Simulation summary

[MgF(OH)(H2O)4] in aqueous solution, geometry: octahedral, multiplicity: 1
functional: B3LYP-D4/C-PCM with 12 explicit outer waters
av. Mg–F bond distance: 1.991 Å
average Mg–OH bond length: 2.049 Å
mean Mg–O(H2O) bond length: 2.126 Å
number of hydrogen bonds donated to outer-sphere water molecules: 8
no. of H-bonds accepted from outer H₂O: 5